## Al5 F18 Pd1 (P-1, no. 2)
r²SCAN results
volume: 10.9 A^3/atom

## pyrochlore gadolinium zirconate
r²SCAN results
volume: 13.4 A^3/atom

## HfFe6Ga6 (Immm)
r²SCAN results
formation enthalpy: -0.25 eV/atom

## Mg24IrN15 (R-3)
HSEsol results
magnetization M: 0.00 μB/atom

## Cs4 Se1 Sn1 Te3 (Pnma, no. 62)
HSE06 results
theoretical direct band gap: 2.22 eV
theoretical band gap including spin-orbit coupling: 2.09 eV

## N10 O1 Zr8 (R-3m, no. 166)
r²SCAN results
volume: 12.3 A^3/atom

## Al2 Co1 Cu1(112) (Cmme, no. 67), spin polarization neglected
r²SCAN results
electron work function: 4.53 eV

## K14Zn3As6O (R-3), (0001) surface
r2SCAN+rVV10 results
ionization energy: 2.30 eV

## Ge2 H2 Si5 (Cmcm, no. 63)
r2SCAN+D4 results
theoretical direct band gap: 0.92 eV

## CsBa20O20 (Cmmm)
r2SCAN+rVV10 results
compression modulus: 40 GPa

## tin sesquioxide (R-3, no. 148)
optB86b-vdW results
formation enthalpy: -1.60 eV/atom

## CuCr2O6(OH)2 (P21/c)
r2SCAN+U+rVV10 results
density: 3.22 g/cc
energy above the convex hull of competing phases: 64 meV atom⁻¹